crystal & system & theory & remark & result \\
\hline
two-atom system of uncharged K and Zr in free space & energies in the center-of-mass system, collision at zero impact parameter, lowest state found & scalar-relativistic PBE0 & not checked against measurements & distance of closest approach (at 1 eV) 2.251 Å; distance of closest approach (at 3 eV) 1.985 Å; distance of closest approach (at 10 eV) 1.680 Å; distance of closest approach (at 30 eV) 1.391 Å; distance of closest approach (at 100 eV) 1.072 Å; distance of closest approach (at 300 eV) 0.813 Å \\
an isolated pair of neutral Ca and Cu atoms & lowest electronic state found, head-on collision, by centre-of-mass energy & scalar-relativistic LDA & not checked against measurements & distance of closest approach (at 1 eV) 1.738 Å; distance of closest approach (at 3 eV) 1.614 Å; distance of closest approach (at 10 eV) 1.401 Å; distance of closest approach (at 30 eV) 1.180 Å; distance of closest approach (at 100 eV) 0.924 Å; distance of closest approach (at 300 eV) 0.705 Å \\
two-atom system of uncharged Kr and Xe in free space & energies in the center-of-mass system, collision at zero impact parameter, lowest state found & scalar-relativistic MP2 & the same calculation in r2SCAN missed its lab check on noble gases' repulsion below 80 eV & distance of closest approach (at 1 eV) 2.823 Å; distance of closest approach (at 3 eV) 2.479 Å; distance of closest approach (at 10 eV) 2.070 Å; distance of closest approach (at 30 eV) 1.669 Å; distance of closest approach (at 100 eV) 1.273 Å; distance of closest approach (at 300 eV) 0.962 Å \\
two-atom system of uncharged In and Sn in free space & energies in the center-of-mass system, collision at zero impact parameter, lowest state found & scalar-relativistic r2SCAN & not checked against measurements & distance of closest approach (at 1000 eV) 0.724 Å; distance of closest approach (at 3000 eV) 0.524 Å \\
two-atom system of uncharged O and Mg in free space & energies in the center-of-mass system, collision at zero impact parameter, lowest state found & scalar-relativistic ωB97M-V & not checked against measurements & distance of closest approach (at 1000 eV) 0.3029 Å; distance of closest approach (at 3000 eV) 0.1723 Å \\
two-atom system of uncharged Mn and Bi in free space & energies in the center-of-mass system, collision at zero impact parameter, lowest state found & scalar-relativistic ωB97M-V & not checked against measurements; lacks spin-orbit coupling, which matters here & distance of closest approach (at 1 eV) 2.134 Å; distance of closest approach (at 3 eV) 1.971 Å; distance of closest approach (at 10 eV) 1.727 Å; distance of closest approach (at 30 eV) 1.466 Å; distance of closest approach (at 100 eV) 1.169 Å; distance of closest approach (at 300 eV) 0.905 Å \\
an isolated pair of neutral Pd and W atoms & lowest electronic state found, head-on collision, by centre-of-mass energy & scalar-relativistic r2SCAN & not checked against measurements; lacks spin-orbit coupling, which matters here & distance of closest approach (at 1 eV) 1.846 Å; distance of closest approach (at 3 eV) 1.766 Å; distance of closest approach (at 10 eV) 1.612 Å; distance of closest approach (at 30 eV) 1.415 Å; distance of closest approach (at 100 eV) 1.175 Å \\
two-atom system of uncharged Li and B in free space & energies in the center-of-mass system, collision at zero impact parameter, lowest state found & scalar-relativistic Hartree-Fock & not checked against measurements & distance of closest approach (at 1 eV) 1.494 Å; distance of closest approach (at 3 eV) 1.283 Å; distance of closest approach (at 10 eV) 0.956 Å; distance of closest approach (at 30 eV) 0.644 Å; distance of closest approach (at 100 eV) 0.4142 Å; distance of closest approach (at 300 eV) 0.2538 Å \\